{"compound": "ScB₃N₄", "space_group": "P-43m", "system": "P-42m order", "method": "OFR2", "remark": "doubtful: a label or description may not fit the structure that was computed", "193 nm extinction coefficient": 1.038}